DFT results

r2SCAN+rVV10 run on PSe (P2₁/c, monoclinic), (1 0 1̄) facet, Se-terminated, with P beneath finished: outer atoms move out from slab middle (Se) = 0.10 Å
r²SCAN run on Zr3WN6 (Cmc21), (130) surface, ending in N over Zr and N finished: outer atoms move out from slab middle (N) = -0.29 Å
r²SCAN run on CaNiSn₂ (Cmcm, orthorhombic), (1 0 0) facet, CaNiSn₂-terminated, with CaNiSn₂ beneath finished: outer atoms move out from slab middle (Ca) = -0.03 Å, outer atoms move out from slab middle (Ni) = -0.22 Å, outer atoms move out from slab middle (Sn) = 0.18 Å
r²SCAN run on Y₃NiAl₃Ge₂ (P6̄2m, hexagonal), (101̄0) facet, Y-terminated, with Ge beneath finished: outer atoms move out from slab middle (Y) = -0.08 Å